Task: estimate the SG4 result for the (0001) surface of Pt2Au [P-3m1] (13.9 Å film).
Answer: near-Fermi-level density of states (DOS, window half-width ≈ 0.2 eV) 1.131 states/eV per atom

Task: estimate the DFT (r2SCAN) result for the (100) surface plane of tetragonal SrNbO3 (11.3 Å thick).
Answer: surface energy 1.45 J/m2

Q: What does TASK give for Mg3HfTiMnN6 [C2]?
A: The total magnetic moment per atom is 0.25 Bohr magnetons per atom.

Q: What does DFT (r2SCAN) give for NaAuGe [Imm2]?
A: The near-Fermi-level density of states (DOS, window half-width ≈ 0.4 eV) is 0.271 states/eV per atom.

Task: estimate the rev-vdW-DF2 result for Ti2CF2 MXene.
Answer: V/N 11.3 A^3/atom

Task: estimate the DFT-PBEsol result for neutral antisite vanadium on the Si sublattice (next to 2 Hf, 2 Si and 4 Ti) in HfTi2VSi8 [P1] (36-site supercell, all Δμ = 0 relative to the elemental phases).
Answer: E_form 1.20 eV

Task: estimate the vdW-DF-cx result for the (110) surface of NiCuZnAl [P4mm] (8.2 Å film) (remark: doubtful: it includes the strain energy of another functional's geometry).
Answer: surface energy 1.68 J/m2

Q: What does DFT (r2SCAN) give for the (001) surface plane of CaZnP [C2/m] (12.5 Å thick)?
A: The calculated bandgap is 1.09 eV.

Task: estimate the DFT-PBEsol result for the (110) surface plane of Ta2WCu [P4/mmm] (11.5 Å thick) (remark: doubtful).
Answer: near-Fermi-level density of states (DOS, window half-width ≈ 0.2 eV) 0.801 states/eV per atom

Q: What does DFT (LDA) give for the (100) surface plane of MoP2 [Cmc2_1] (9.4 Å thick)?
A: The work function Φ is 4.42 eV.

Task: estimate the TM result for Sc8SnSiGe2S4 [C2/m] (remark: doubtful: it includes the strain energy of another functional's geometry).
Answer: E_f -1.35 eV atom⁻¹

Q: What does DFT (r2SCAN) give for the (001) surface of BaNiSn [P213] (13.7 Å film)?
A: The work function Φ is 2.99 eV.